At the GLLB-SC level, cubic KCdF3 (Pm-3m) (at 3 GPa) shows an electron effective mass of 0.53 m0.

According to GLLB-SC, rhombohedral Hf3Si3N8 (No. 146) (remark: doubtful) has an electron effective mass of 1.09 m0.

According to LAK, rhombohedral AlInO3 (No. 161) (fixed ScAlO3 cell) has an electron effective mass of 0.33 m0.

At the DFT (PBE) level, tetragonal tantalum dioxyfluoride (No. 131) (remark: doubtful) shows an electron effective mass of 0.56 m0.

According to LDA (VWN), a two-dimensional (2D) nanosheet of yttrium chloride (biaxially strained in plane by -0.75%) has an electron effective mass of 2.25 m0.

At the AM05 level, monoclinic VTaO5 (No. 11) (+2.25% [100]/[010] shear strain) (remark: doubtful) shows an electron effective mass of 3.59 m0.

According to LAK, trigonal ZnCd7Se8 (No. 156) has an electron effective mass of 0.13 m0.

According to DFT (PBEsol), tetragonal AgRbO (No. 139) ((001) biaxial strain, ε = -0.5%) has an electron effective mass of 0.49 m0.

At the DFT (PBE) level, rhombohedral GaInO3 (No. 148) ((0001) biaxial strain, ε = +1.2%) shows an electron effective mass of 0.17 m0.

At the DFT (PBEsol) level, α-cesium lead bromide shows an electron effective mass of 0.19 m0.

According to DFT (PBEsol), ZnSiO3 (Cm) has an electron effective mass of 0.31 m0.

At the PBE+D3(BJ) level, rock-salt RbBr (Fm-3m) (-1% uniaxial strain along [001]) shows an electron effective mass of 0.37 m0.

According to DFT (PBEsol), monoclinic Ti3HfO8 (No. 12) ((100) biaxial strain, ε = -2%) (remark: doubtful) has an electron effective mass of 0.86 m0.

According to DFT (PBEsol), orthorhombic MgCd2BeSe4 (No. 25) has an electron effective mass of 0.13 m0.

At the DFT (PBE) level, Ag2ZnSiSe4 (I-4) (+2% uniaxial strain along [100], other dimensions held) shows an electron effective mass of 0.09 m0.

At the WC level, trigonal Cd3HgS3Se (No. 156) shows an electron effective mass of 0.06 m0.

At the SCAN level, CsCl-type CsBr (Pm-3m) (at 3 GPa) shows an electron effective mass of 0.49 m0.

At the DFT (PBEsol) level, tetragonal AlGaMgSe4 (No. 82) (at p = 4 GPa) shows an electron effective mass of 0.22 m0.

According to DFT (PBEsol), monoclinic WHfO5 (No. 5) ((100) biaxial strain, ε = +1.2%) has an electron effective mass of 1.90 m0.

At the rSCAN level, hexagonal GaInN2 (No. 186) (at p = 8 GPa) shows an electron effective mass of 0.12 m0.

At the DFT (PBE) level, rhombohedral Al3Ga2As4P (No. 160) shows an electron effective mass of 0.09 m0.

According to rSCAN, t-hafnium oxide (at p = 8 GPa) has an electron effective mass of 0.77 m0.

According to PBE+D3(BJ), anti-Ruddlesden-Popper Ca4Sb2O (No. 139) (+1.6% (001) biaxial strain, out-of-plane dimension fixed) has an electron effective mass of 0.21 m0.

At the DFT (PBE) level, trigonal ZrSiC2 (No. 156) (remark: doubtful) shows an electron effective mass of 0.74 m0.